With GGA-PBEsol, we obtain for wurtzite AlN with Zn on 16.7% of the cation sites and Hf on 16.7% of the cation sites (stress-free, one quasi-random Al32Zn8Hf8N48 cell, lowest unconstrained path found for polarization reversal in 48 formula units) (remark: not checked against measurements) a switching barrier of 70.8 meV per formula unit.

With r²SCAN, we obtain for barium-doped HfO₂ in the polar Pca2_1 phase, Ba on 3.12% of cation sites with compensating V_O on 1.56% of O sites (σ = 0, Hf₃₁BaO₆₃ SQS (one configuration), lowest path found for P reversal of 32 f.u., no constraint on the path) (remark: not checked against measurements) a switching barrier of 59.3 meV per formula unit.